DFT results

[r2SCAN] triclinic GaSnRbF6 [P1], lattice fixed to that of RbSnAlF6 (remark: doubtful; without LO-TO splitting): ω_max(Γ) = 575 cm-1
[HSE06] La2Mn2O3Te2 [I4/mmm], -0.8% biaxial strain in the (100) plane (remark: without LO-TO splitting): ω_max(Γ) = 445 cm-1
[PET-OMat-S (machine-learned potential)] tetragonal CdZnSe2 [P-4m2] (remark: without LO-TO splitting): ω_max(Γ) = 207 cm-1
[PET-OMAD-S (machine-learned potential)] monoclinic WLuSr2O6 [C2/m] (remark: without LO-TO splitting): ω_max(Γ) = 758 cm-1
[r2SCAN] tetragonal VTaSi2P2 [P4mm] (remark: without LO-TO splitting): ω_max(Γ) = 500 cm-1
[r2SCAN] rhombohedral Ga4HgP4Te [R3m], (0001)-plane biaxial strain: -1.2% (remark: without LO-TO splitting): ω_max(Γ) = 375 cm-1
[PBEsol] In4GaAsSb4 [Imm2], +1.2% biaxial strain in the (001) plane (remark: without LO-TO splitting): ω_max(Γ) = 201 cm-1
[HSE06] rhombohedral InLu2S [R-3m] (remark: without LO-TO splitting): ω_max(Γ) = 304 cm-1
[r2SCAN] CaCu2O4 [I41/a] (remark: without LO-TO splitting): ω_max(Γ) = 688 cm-1
[PET-MAD-S 1.6 (machine-learned potential)] cubic Zn3MgSe4 [P-43m] (remark: without LO-TO splitting): ω_max(Γ) = 304 cm-1
[MACE-MPA-0+D3(BJ) (machine-learned potential)] monoclinic La2Sr2O2S3 [C2/m] (remark: without LO-TO splitting): ω_max(Γ) = 524 cm-1
[r2SCAN+D3(BJ)-ATM] orthorhombic PdRb2F3Cl [Amm2] (remark: without LO-TO splitting): ω_max(Γ) = 510 cm-1